Computed values

Formula, Case, Functional, Remark, Result
Sn atom at the [1-100]-axis symmetric tilt grain boundary on the (11-21) plane of hcp Ru, one impurity atom per 0.84 nm², RPBE, only its sign in r2SCAN was checked against measurements, Rice-Wang change in the work of separation per solute atom (negative if embrittling) (solute at its most stable site on either fracture surface) -2.47 eV
C at the coincidence interface of Rh(111) with Si-terminated 3C-SiC(111), "one solute atom per 0.75 nm², matched at 4:3 surface cells, rotated by 30°, SiC strained by 0.7% and 0.7%", DFT (PBEsol), "the same calculation in r2SCAN missed its lab check; an idealized interface, with no sites tried inside the SiC; the conductor would break within itself first; includes a transfer of charge that parted faces wouldn't have", Rice-Wang change in the work of separation per solute atom (negative if embrittling) (solute on the SiC fracture surface) -0.30 eV
Ta substituting for Al at the Σ5 (210)[001] symmetric tilt grain boundary in L12 Al3Sc, one solute atom per 1.12 nm², r2SCAN meta-GGA, not checked against measurements, Rice-Wang change in the work of separation per solute atom (negative if embrittling) (solute at its most stable site on either fracture surface) 0.29 eV; change in the work of separation per area (solute at its most stable site on either fracture surface) 0.04 J/m²; free-surface segregation energy from a substitutional site in bulk Al3Sc (negative if bound) (solute at its most stable site on either fracture surface) -0.46 eV
phosphorus at the Σ5 (210)[001] symmetric tilt grain boundary in fcc copper, one impurity atom per 0.86 nm², RPBE, only its sign in r2SCAN was checked against measurements, Rice-Wang change in the work of separation per solute atom (negative if embrittling) (solute left where the cleavage finds it) -0.48 eV